First-principles data

Ta4WRu in P4/mmm; MACE-MPA-0 (machine-learned potential); enthalpy of formation -0.2 eV atom⁻¹
tetragonal TaNbAu8Ag2 in No. 123, 1:1 superlattice; PBEsol; enthalpy of formation -0.1 eV atom⁻¹
cubic Mg2YAg in No. 216; HSE06; theoretical E_gap 0.0 eV
Sr2Ni2Cu2SiGe in P3m1, 2 + 2 superlattice; r2SCAN; enthalpy of formation -0.4 eV atom⁻¹